Simulation summary

formula, case, method, remark, bond distance of the new H-Ge bond in the product state [Å]
otherwise clean Ge(001) surface in its 2×1 reconstruction under −3.0% in-plane strain, "reaction SiH2* → SiH* + H* (decomposition of an adsorbed fragment; the group's H moves to a surface Ge atom that is bonded to its site) bridging neighbouring atoms of two dimers in one row (Ge and Ge), A = 2.41 nm² per surface cell", r2SCAN+rVV10, "a state with two lone dangling bonds may have a lower, spin-polarized form", 1.54